Calculated properties

inverse perovskite Sc₃InN (-3.6% uniaxial strain along [110]) was studied in HISS (remark: without LO-TO splitting), where its highest phonon wavenumber at q = 0 (without LO–TO splitting) equals 529 cm⁻¹.
tetragonal Al3 Co2 Ru1 (space group P4/mmm, No. 123) was studied in AM05+SOC, where its density of states within about 0.2 eV of the Fermi energy equals 0.466 states/eV per atom.